Simulation summary

CrSbSe3 in P21/m; r²SCAN+rVV10; mean Cr spin moment together with the spin it induces in its surroundings: 3 μ_B
Zn$_3$ZrSc$_2$ in No. 164; DFT-r2SCAN (remark: With all its spins parallel, the crystal lies 11 meV per spin above this order in r2SCAN, which is far less than in the model. So its spins don't follow the model, and none of these values can be relied on); mean Zr spin moment together with the spin it induces in its surroundings: 0.72 μ_B
Mn$_3$Hf$_2$Si in No. 194; DFT-r2SCAN; mean Mn spin moment together with the spin it induces in its surroundings: 1.82 μ_B
CsMnF$_4$·2H$_2$O in No. 15; r²SCAN+U; mean Mn spin moment together with the spin it induces in its surroundings: 4 μ_B
OsZr$_6$Cl$_{15}$ in No. 229; DFT-r2SCAN; mean Zr spin moment together with the spin it induces in its surroundings: 0.15 μ_B
Ir$_2$CrTa in No. 139; DFT-r2SCAN; mean Cr spin moment together with the spin it induces in its surroundings: 3.11 μ_B
PdNiBi$_2$O$_6$ in No. 14; r²SCAN+U; mean Ni spin moment together with the spin it induces in its surroundings: 2 μ_B
Rh$_3$CuCa$_2$O$_8$ in No. 8; r²SCAN+U; mean Cu spin moment together with the spin it induces in its surroundings: 1.2 μ_B